First-principles data

Task: estimate the r²SCAN+rVV10 result for CaBiO3 (space group P21/c).
Answer: frequency of ²⁰⁹Bi's highest NQR line 13.4 MHz